Simulation summary

indium aluminum oxide InAlO3 (C2/m, monoclinic); GGA-PBEsol; theoretical density 5.779 g/cm³; mean NN distance 1.927 angstrom; lattice constant a 11.21 angstrom; lattice parameter b 3.055 angstrom; lattice constant c 6.572 angstrom; angle β between the conventional lattice vectors a and c 104.2 deg
Nb2Ta4TiHfC8 (P-1, triclinic); r²SCAN; theoretical density 11.41 g/cm³; mean NN distance 2.220 angstrom; lattice constant a 5.485 angstrom; lattice parameter b 6.328 angstrom; lattice constant c 6.329 angstrom; average distance between Ti and its 6 nearest neighbours 2.229 angstrom
scandium iron oxide ScFeO3 (R32, rhombohedral); GGA-PBE (remark: not the ground state); theoretical density 4.381 g/cm³; mean NN distance 2.030 angstrom; lattice constant a 5.245 angstrom; lattice constant c 14.20 angstrom; average distance between Sc and its 6 nearest neighbours 2.133 angstrom
magnesium zinc aluminum oxide MgZnAl4O8 (F-43m, cubic); GGA-PBEsol; theoretical density 4.067 g/cm³; mean NN distance 1.923 angstrom; lattice constant a 8.102 angstrom; average distance between Zn and its 4 nearest neighbours 1.951 angstrom; average distance between Mg and its 4 nearest neighbours 1.944 angstrom
ordered AlSb0.5As0.5 (P-4m2, tetragonal); GGA-PBEsol; theoretical density 4.002 g/cm³; mean NN distance 2.534 angstrom; average distance between As and its 4 nearest neighbours 2.501 angstrom; average distance between Sb and its 4 nearest neighbours 2.633 angstrom
SnSi5Ge5C (Pm, monoclinic); r²SCAN; theoretical density 4.332 g/cm³; mean NN distance 2.251 angstrom; lattice constant a 6.706 angstrom; lattice parameter b 3.843 angstrom; lattice constant c 9.433 angstrom; angle β between the conventional lattice vectors a and c 90.27 deg
In2Mg3SiO8 (Cm, monoclinic); GGA-PBE; theoretical density 4.644 g/cm³; mean NN distance 1.923 angstrom; lattice constant a 16.97 angstrom; lattice parameter b 3.314 angstrom; lattice constant c 5.866 angstrom; angle β between the conventional lattice vectors a and c 96.31 deg
Sr2BrCl2I (P-6m2); r²SCAN; theoretical density 2.829 g/cm³; mean NN distance 2.947 angstrom; lattice constant a 5.021 angstrom; lattice constant c 12.18 angstrom; average distance between Br and its 2 nearest neighbours 2.929 angstrom; average distance between Cl and its 2 nearest neighbours 2.899 angstrom
niobium pentoxide (Cmcm, orthorhombic); GGA-PBEsol; theoretical density 4.513 g/cm³; mean NN distance 1.872 angstrom; lattice constant a 3.794 angstrom; lattice parameter b 9.956 angstrom; lattice constant c 10.36 angstrom; average distance between Nb and its 6 nearest neighbours 2.008 angstrom; vs measured: Nb2O5 (phase not stated): density = 4.47 g/cm³ (theoretical (fully dense))
magnesium zinc cadmium oxide MgZnCd4O6 (C2, monoclinic); GGA-PBEsol; theoretical density 6.000 g/cm³; mean NN distance 2.046 angstrom; lattice constant a 10.96 angstrom; lattice parameter b 4.938 angstrom; lattice constant c 6.842 angstrom; angle β between the conventional lattice vectors a and c 108.2 deg
scandium yttrium gallium nitride Sc8YGaN10 (P2/m, monoclinic); GGA-PBEsol; theoretical density 4.806 g/cm³; mean NN distance 2.223 angstrom; lattice constant a 5.505 angstrom; lattice parameter b 3.177 angstrom; lattice constant c 13.16 angstrom; angle β between the conventional lattice vectors a and c 98.67 deg
K3NaTe2O6 (P-3); GGA-PBEsol; theoretical density 3.759 g/cm³; mean NN distance 2.147 angstrom; lattice constant a 6.110 angstrom; lattice constant c 6.717 angstrom; average distance between K and its 6 nearest neighbours 2.794 angstrom; average distance between Na and its 6 nearest neighbours 2.584 angstrom
yttrium indium nitride Y2InN3 (Pmmm, orthorhombic); GGA-PBEsol; theoretical density 6.713 g/cm³; mean NN distance 2.387 angstrom; lattice constant a 3.399 angstrom; lattice parameter b 4.814 angstrom; lattice constant c 10.12 angstrom; average distance between Y and its 6 nearest neighbours 2.398 angstrom
Pd4SiGe3 (Pm); GGA-PBEsol; theoretical density 8.991 g/cm³; mean NN distance 2.469 angstrom; lattice constant a 5.686 angstrom; lattice parameter b 3.526 angstrom; lattice constant c 6.187 angstrom; angle β between the conventional lattice vectors a and c 90.04 deg
IrTi2ZrHf4Si8 (Pm, monoclinic); r²SCAN; theoretical density 8.538 g/cm³; mean NN distance 2.530 angstrom; lattice constant a 6.635 angstrom; lattice parameter b 3.778 angstrom; lattice constant c 10.23 angstrom; angle β between the conventional lattice vectors a and c 90.58 deg
Cu-Au-Ag-Sn compound CuAu3Ag2Sn2 (Pn-3m, cubic); r²SCAN; theoretical density 12.43 g/cm³; mean NN distance 2.886 angstrom; lattice constant a 6.665 angstrom; average distance between Cu and its 8 nearest neighbours 2.886 angstrom; average distance between Au and its 8 nearest neighbours 2.886 angstrom
ordered Mg0.75Cd0.25O (P-43m, cubic); GGA-PBEsol; theoretical density 4.012 g/cm³; mean NN distance 2.012 angstrom; lattice constant a 4.690 angstrom; average distance between Cd and its 4 nearest neighbours 2.167 angstrom; average distance between Mg and its 4 nearest neighbours 1.990 angstrom
sodium tantalum niobium oxide Na2TaNbO6 (P4/m, tetragonal); GGA-PBEsol; theoretical density 5.804 g/cm³; mean NN distance 2.083 angstrom; lattice constant a 5.484 angstrom; lattice constant c 3.956 angstrom; average distance between Nb and its 6 nearest neighbours 1.977 angstrom; average distance between Ta and its 6 nearest neighbours 1.980 angstrom
InGa2Al3As3P3 (P1); GGA-PBEsol; theoretical density 4.044 g/cm³; mean NN distance 2.406 angstrom; lattice constant a 7.963 angstrom; lattice parameter b 7.964 angstrom; lattice constant c 10.54 angstrom; average distance between As and its 4 nearest neighbours 2.469 angstrom
InGaN2 (Cm); GGA-PBEsol; theoretical density 6.650 g/cm³; mean NN distance 1.996 angstrom; lattice constant a 5.822 angstrom; lattice parameter b 10.07 angstrom; lattice constant c 5.429 angstrom; angle β between the conventional lattice vectors a and c 90.00 deg
Sn2TiSiO8 (P3m1, trigonal); r²SCAN; theoretical density 2.512 g/cm³; mean NN distance 1.738 angstrom; lattice constant a 5.872 angstrom; lattice constant c 9.770 angstrom; average distance between Si and its 4 nearest neighbours 1.622 angstrom; average distance between Sn and its 4 nearest neighbours 1.918 angstrom
GaInScYN4 (P2/m, monoclinic); LDA; theoretical density 6.639 g/cm³; mean NN distance 2.256 angstrom; lattice constant a 5.443 angstrom; lattice parameter b 3.251 angstrom; lattice constant c 5.644 angstrom; angle β between the conventional lattice vectors a and c 110.4 deg
BiY3O4SeS (Amm2, orthorhombic); GGA-PBEsol; theoretical density 6.371 g/cm³; mean NN distance 2.403 angstrom; lattice constant a 5.351 angstrom; lattice parameter b 5.345 angstrom; lattice constant c 11.86 angstrom; average distance between Se and its 20 nearest neighbours 3.451 angstrom
TeSe7 (Pm-3m, cubic); GGA-PBEsol; theoretical density 6.176 g/cm³; mean NN distance 2.838 angstrom; lattice constant a 5.677 angstrom; average distance between Te and its 6 nearest neighbours 2.838 angstrom; average distance between Se and its 6 nearest neighbours 2.838 angstrom
BiRu3Hf3AsP (P-6, hexagonal); GGA-PBEsol; theoretical density 12.73 g/cm³; mean NN distance 2.551 angstrom; lattice constant a 6.673 angstrom; lattice constant c 3.901 angstrom; average distance between As and its 9 nearest neighbours 2.612 angstrom; average distance between P and its 9 nearest neighbours 2.584 angstrom
CdHgIn2Al2O8 (Pm); GGA-PBE; theoretical density 6.701 g/cm³; mean NN distance 2.018 angstrom; lattice constant a 5.808 angstrom; lattice parameter b 3.355 angstrom; lattice constant c 9.418 angstrom; angle β between the conventional lattice vectors a and c 101.9 deg
cesium magnesium cadmium bromide Cs2MgCdBr6 (P-3m1, trigonal); GGA-PBEsol; theoretical density 4.460 g/cm³; mean NN distance 2.908 angstrom; lattice constant a 7.584 angstrom; lattice constant c 6.593 angstrom; average distance between Cd and its 6 nearest neighbours 2.756 angstrom; average distance between Mg and its 6 nearest neighbours 2.677 angstrom
3C-SiC (F-43m); GGA-PBE; theoretical density 3.171 g/cm³; mean NN distance 1.896 angstrom; average distance between C and its 4 nearest neighbours 1.896 angstrom; average distance between Si and its 4 nearest neighbours 1.896 angstrom; vs measured: density = 3.211 g/cm³ (3C)
niobium vanadium oxide NbV3O8 (C222, orthorhombic); LDA; theoretical density 4.712 g/cm³; mean NN distance 1.903 angstrom; lattice constant a 5.322 angstrom; lattice parameter b 9.299 angstrom; lattice constant c 5.323 angstrom; average distance between Nb and its 6 nearest neighbours 1.965 angstrom
K-Na-In-Al compound K3NaIn2Al2 (P-4m2, tetragonal); GGA-PBEsol; theoretical density 3.245 g/cm³; mean NN distance 3.246 angstrom; lattice constant a 5.341 angstrom; lattice constant c 7.602 angstrom; average distance between Na and its 8 nearest neighbours 3.243 angstrom; average distance between K and its 8 nearest neighbours 3.290 angstrom
Pb3GeSn2 (P3m1); GGA-PBEsol; theoretical density 7.189 g/cm³; mean NN distance 2.794 angstrom; lattice constant a 4.655 angstrom; lattice constant c 11.46 angstrom; average distance between Pb and its 4 nearest neighbours 2.887 angstrom
ordered Al0.25In0.75N (P-43m, cubic); GGA-PBEsol; theoretical density 6.305 g/cm³; mean NN distance 2.007 angstrom; lattice constant a 4.829 angstrom; average distance between Al and its 4 nearest neighbours 1.919 angstrom; average distance between In and its 4 nearest neighbours 2.154 angstrom